1. O_i in amorphous InGaZnO4 with a low mass density of 5.24 g/cm³, at a site where it rests at charge 0 as a peroxide ion, with O bonded to Ga at 1.93 Å, Zn at 2.25 Å, In at 2.48 Å, and O bonded to Zn at 2.11 Å, In at 2.15 Å, Zn at 2.38 Å: HSE06 (remark: a learned potential made the glass; not checked against measurements, and a related check on crystals missed; the RPA puts such levels lower in energy; one site in one model) charge-state transition level (0/2−) under the CBM 1.16 eV